Computed values

According to r²SCAN ΔSCF on r²SCAN+rVV10 geometries, a surface Ni atom (bonded to 6 Al and 4 Ni, and to Sn of the adsorbate; 0.2 Å below the adsorbate-free surface's top heavy atom) beside reacted SnCl4 (split into Cl3Sn (on Al and Ni) and Cl (on Al and Ni)) on bare NiAl(110) (coverage 1.08 per nm²) (remark: its lab check passed, but had no case like this; other products may be lower) has an E_B(Ni 2p3/2) (E_F = 0, calibrated to one experimental line) of 853.09 eV, a nickel 2p3/2 core-electron binding energy shift (ΔCEBE) from the same level in the substrate of 0.22 eV, a Ni 2p3/2 XPS shift due to initial-state effects, measured from the substrate's own peak of 0.16 eV and a relaxation contribution to the Ni 2p3/2 chemical shift with respect to the substrate peak of 0.06 eV.